a TaSbO₅(11-2) slab (space group C2/c) was studied in r2SCAN+rVV10, where its E_surf equals 1.19 J/m2.